Computed values

adsorbate-free Si(001)-(2×1), reaction GeH3CH3(g) → GeH2CH3* + H* (dissociative adsorption) at neighbouring atoms of two dimers in one row (bare Si and bare Si), surface cell area 2.36 nm²; transition-state theory on HSE06-D3(BJ)//r²SCAN+rVV10 (remark: r2SCAN+rVV10 missed its lab check on barriers); log10 of the rate in s⁻¹ per unoccupied site for gas-phase reactant at 1 Torr crossing the barrier at 400 °C: 3.7; log10 of the rate in s⁻¹ per unoccupied site for gas-phase reactant at 1 Torr crossing the barrier at 600 °C: 3.4; log10 of the rate in s⁻¹ per unoccupied site for gas-phase reactant at 1 Torr crossing the barrier at 800 °C: 3.2; log10 of the rate in s⁻¹ per unoccupied site for gas-phase reactant at 1 Torr crossing the barrier at 1000 °C: 3.2; base-10 logarithm of the rate constant (s⁻¹) at 400 °C, with the adsorbed state as the initial state: 9.0; base-10 logarithm of the rate constant (s⁻¹) at 600 °C, with the adsorbed state as the initial state: 9.8
amorphous SiO2 with a surface OH density of 4.1 nm⁻², reaction O-H* + WF6 → O-WF5* + HF (first ligand exchange), 1.45 nm² surface cell; transition-state theory on HSE06-D3(BJ)//r²SCAN+rVV10 (remark: r2SCAN+rVV10 missed its lab check on barriers; one patch of a glass that a learned potential made; the products lie above the transition state); log10 of the gas-surface reaction rate per available site (s⁻¹) at a reactant partial pressure of 1 Torr and 100 °C: -0.4; log10 of the gas-surface reaction rate per available site (s⁻¹) at a reactant partial pressure of 1 Torr and 200 °C: -0.1; log10 of the gas-surface reaction rate per available site (s⁻¹) at a reactant partial pressure of 1 Torr and 300 °C: 0.1; log10 of the gas-surface reaction rate per available site (s⁻¹) at a reactant partial pressure of 1 Torr and 400 °C: 0.3; log_10 k(100 °C) for barrier crossing by the adsorbed reactant (k in s⁻¹): 2.2; log_10 k(200 °C) for barrier crossing by the adsorbed reactant (k in s⁻¹): 4.2